With HSE06, we obtain for Ca on Hf's site next to Si on Hf's site in monoclinic HfO2 [P21/c] (remark: some electrons of Ca_Hf–Si_Hf(-3) may be the host's own) a spin magnetic moment in the -3 charge state of 1 μ_B.